Calculated properties

Ba₄Hf₃O₁₀ in I4/mmm, #139 was studied in an optimally tuned hybrid with spin-orbit coupling, where its computed band gap equals 5.9 eV.
Cd₄Ta₂O₉ in P3̄c1, #165 was studied in HSE06 hybrid DFT, where its computed band gap equals 3.9 eV.
Ba₄BiInO₈ in C2/m, #12 was studied in HSE06 hybrid DFT, where its computed band gap equals 2.9 eV.
Within G0W0 with spin-orbit coupling, Ag₂CdGeTe₄ in I4̄, #82 is found to have a computed band gap of 0.6 eV.